Q: What does PBE0-D4//rev-vdW-DF2 give for gaseous InC6H16NO in the saturated vapor over solid In2(dmae)2(Me)4 (molecular crystal, space group Pna21) (remark: the same calculation in rev-vdW-DF2 missed its lab check on differences between like compounds; melting and decomposition are ignored; this method overstates metal-organics' vapor pressures, on average over tenfold)?
A: The mole fraction (at the temperature where the vapor pressure is 1 Torr) is 1.3e-05.

Task: estimate the PBE0-D4//rev-vdW-DF2 result for gaseous ZrC10H27N3Si in the saturated vapor over solid Zr2(C6H15NSi)2(NMe2)4 (C6H15NSi has SMILES CC[Si]([N-2])(CC)CC) (hypothetical P21/c molecular crystal with 2 formula units in the primitive cell, packing taken from the Ti analog) (remark: the same calculation in rev-vdW-DF2 missed its lab check on differences between like compounds; melting and decomposition are ignored; this method overstates metal-organics' vapor pressures, on average over tenfold).
Answer: mole fraction (at the temperature where the vapor pressure is 1 Torr) 2.3e-26

Task: estimate the rev-vdW-DF2 result for gaseous CuC14F21H12O8P2 in the saturated vapor over solid Cu2(C6H6F9O3P)4(O2CCF3)2 (C6H6F9O3P has SMILES FC(F)(F)COP(OCC(F)(F)F)OCC(F)(F)F) (molecular crystal, P21/c, Z = 2 (primitive cell), ordered model of the disordered structure) (remark: this method missed its lab check on differences between like compounds; melting and decomposition are ignored; this method overstates metal-organics' vapor pressures, on average over tenfold; a very soft mode may overstate the entropy and pressure; this functional's sublimation energies depend on the pseudopotentials).
Answer: mole fraction (at the temperature where the vapor pressure is 1 Torr) 0.90